Within HSE12, a slab cut parallel to the (111) plane of Cr₂Pt₆B (thickness ≈ 14 Å, indices referred to the ordered cell) is found to have a net magnetic moment μ of 0.82 μB per atom.
A slab cut parallel to the (101̄0) plane of FePt₂ (t ≈ 13 Å, outermost Fe atoms replaced with Cr) was studied in HSE, where its net magnetic moment μ equals 1.41 μB per atom.
the Mn₂Co₃Ge(101̄0) surface [#164] (3.5 Å thick film) was studied in HSE, where its net magnetic moment μ equals 2.32 μB per atom.
the Pd₅Ni(101̄0) surface [#155] (8.1 Å thick film) was studied in vdW-DF2, where its net magnetic moment μ equals 0.44 μB per atom.
Cr₃Co [#63] was studied in optB88-vdW (remark: doubtful), where its net magnetic moment μ equals 0.69 μB per atom.
Within GGA-PBEsol, the RbCo₃O₆(010) surface [#12] (16.8 Å thick film) is found to have a net magnetic moment μ of 0.30 μB per atom.
Within rVV10, a 2D sheet of MnCr₂O₈ [#147] (2 monolayers) is found to have a net magnetic moment μ of 0.27 μB per atom.
Within DFT-LDA, the Cr₂ZrS₄(001) surface [#12] (10.8 Å thick film) is found to have a net magnetic moment μ of 0.84 μB per atom.
Ni₁₂AlAgCu₂ [#2] was studied in r²SCAN+rVV10, where its net magnetic moment μ equals 0.42 μB per atom.
Within GGA-PBEsol, CoNi₂Cu₅ [#160] is found to have a net magnetic moment μ of 0.29 μB per atom.
Ba₂MnB₂O₆ [#12] was studied in HSE (remark: not the ground state), where its net magnetic moment μ equals 0.45 μB per atom.
Within HISS, a (001) film of Ba2CuP2O8 (about 13 Å thick) (remark: not the ground state) is found to have a net magnetic moment μ of 0.08 μB per atom.
Within r²SCAN, DyAlO3 [Pnma] is found to have a net magnetic moment μ of 1.00 μB per atom.
the Mn₃Fe₄(110) surface [#12] (3.8 Å thick film) was studied in r²SCAN, where its net magnetic moment μ equals 3.16 μB per atom.
Mn2NiPd [P4/mmm] was studied in GGA-PBEsol, where its net magnetic moment μ equals 2.16 μB per atom.
Within r²SCAN, the MoGaO₄(110) surface [#109] (4.6 Å thick film) is found to have a net magnetic moment μ of 0.17 μB per atom.
the Y₂MnGa₃(101̄0) surface [#194] (9.5 Å thick film) was studied in r²SCAN, where its net magnetic moment μ equals 0.62 μB per atom.
the CoNi₃Cu₂(100) surface [#31] (4.9 Å thick film) was studied in HSE, where its net magnetic moment μ equals 0.78 μB per atom.
the V₂FePt₆(101̄0) surface [#189] (12.7 Å thick film) was studied in GGA-PBEsol (remark: not the ground state; doubtful: the cells may be in different spin or electronic states, so their differences needn't come from the stated change), where its net magnetic moment μ equals 0.32 μB per atom.
Within HSE, the Nb₃CrAl₂C₂(112̄0) surface [#156] (6.1 Å thick film) is found to have a net magnetic moment μ of 0.26 μB per atom.
The (11-20) surface of RuCoPbO6 [P312] (7.6 Å film) was studied in r²SCAN (remark: doubtful), where its net magnetic moment μ equals 0.18 μB per atom.
Ba₄ZrRu₃O₁₂ [#166] was studied in HISS, where its net magnetic moment μ equals 0.20 μB per atom.
The (110) surface of Fe3Co2Pt4Ni [Pmm2] (4.3 Å film) was studied in HSE12s, where its net magnetic moment μ equals 1.80 μB per atom.
Within GGA-PBEsol, Co₂Al [#65] is found to have a net magnetic moment μ of 0.64 μB per atom.